Computed values

At the r2SCAN+U level, ZnNiSi2O6 in C2/c shows an energy offset ΔE to the next same-spin valence band of 0.00 eV.